compound  space group  case  theory  result
Ba2CaSb2  P-3m1  -  HSE12  average electron effective mass 0.38 mₑ
Ba2ZnMoO6  Fm-3m  -  HSEsol  mean atomic volume 12.9 A^3/atom
Zn2CdMg4STe6  Cm  -  PET-MAD-S 1.6 (machine-learned potential)  minimum optical phonon frequency ω_min at the Γ point (imaginary modes negative) 34.88 1/cm
Hg2Zn3Se4Te  R3m  at 2 GPa  SevenNet-l3i5 (machine-learned potential)  mean atomic volume 26.6 A^3/atom